{"formula": "LaYMo2O8", "sg": "I-4m2", "xc": "DFT (r2SCAN)", "remark": "doubtful: the cell and its end members may not have kept one structure", "alloy formation enthalpy from the I41/amd parent compounds LaMoO4 and YMoO4 [meV/atom]": 15.44}